bare cubic TaN(100), distorted, surface Ta atom (bonded to 5 N, and to O of the adsorbate; 0.5 Å below the adsorbate-free surface's top heavy atom; one of 2 alike) beside reacted acetylacetone (enol) (split into C5H7O (on Ta) and OH (on Ta)), coverage 0.65 per nm² by RPBE ΔSCF on r2SCAN+rVV10 geometries (remark: its lab check passed, but had no case like this; the thin slab distorts; the surface is metastable, as it has a lower form; the slab is probably too thin, so it may be 0.4 eV off; other products may be lower) => core-level Ta 4f7/2 binding-energy shift (relative to the substrate's own line) 0.03 eV